When GaPSbSr₂ (010) in P2₁/m, monoclinic (6.6 Å film) is calculated with LDA, the work function is 3.47 eV. We ran v2-sregTM on Se substituting for Te (5-fold site) in a sheet of InSbTe2 (1 in 16) and found that its density of states within about 0.4 eV of the Fermi level is 0.297 states/eV per atom.